Calculated properties

According to r2SCAN, the (110) surface of LaRh3Si2 (space group Imma) (top layer a half-occupied layer of Rh, then Si) has a WF of 4.1 eV.
At the r2SCAN level, the (10-11) surface of LuBiO2 (space group R-3m) (top layer a half-occupied layer of Bi, then O) shows a WF of 4.0 eV.
At the r2SCAN level, the (100) surface of TaNb4 (space group I4/m) (top layer Nb, then Nb and Ta) shows a WF of 4.0 eV.
According to r2SCAN, the (111) surface of LiMg2Tl (space group Fm-3m) (top layer Mg, then Tl) has a WF of 3.4 eV.
According to r2SCAN, the (10-11) surface of C14 TiZn2 (space group P6_3/mmc) (top layer 2 Zn, then Zn) has a WF of 4.5 eV.
At the r2SCAN level, the (100) surface of Gd5Ir2 (space group C2/c) (top layer Gd, then Ir) shows a WF of 2.7 eV.
At the r2SCAN level, the (101) surface of α-MgPd3 (top layer Pd, then Mg, Pd and Pd) shows a WF of 4.3 eV.
At the r2SCAN level, the (001) surface of Sc5MgCo4 (space group P4/mmm) (top layer Sc, then Co) shows a WF of 3.4 eV.
At the r2SCAN level, the (001) surface of W2NiP3 (space group C2/m) (top layer P, then P and W) shows a WF of 5.1 eV.
At the r2SCAN level, the (101) surface of tetragonal Ta5Si3 (top layer Ta, then Si) shows a WF of 4.2 eV.
At the r2SCAN level, the (100) surface of Sc3CoIn2 (space group P4/mmm) (top layer 3 Sc, then CoIn2) shows a WF of 3.2 eV.
At the r²SCAN+rVV10 level, the (011) surface of KU2Se6 (space group Immm) (top layer Se, then U) shows a WF of 5.6 eV.